Computed values

When an In atom (with a share of the trapped electrons; neighbours O at 2.10, 2.17, 2.23 and 2.36 Å; nearest metal In at 2.80 Å; 4.63 Å from the defect) at interstitial H (charge -1; as a hydroxyl; nearest metals Ga at 2.4 Å, In at 2.6 Å, In at 2.8 Å, Ga at 2.8 Å and In at 2.8 Å) in low-density amorphous InGaZnO$_4$ (5.53 g/cm³) is calculated with LAK ΔSCF on r²SCAN geometries (remark: not checked against measurements; a learned potential made the glass; the structure isn't a minimum in HSE06; metals trap two of the electrons, and in HSE06 such forms are almost never as stable as charge +1; includes a lasting rearrangement of the glass; without the cell's charged background, about 0.2 eV higher per unit of positive charge), the In 3d XPS binding energy shift vs. the mean over In atoms in the defect-free film is -0.26 eV.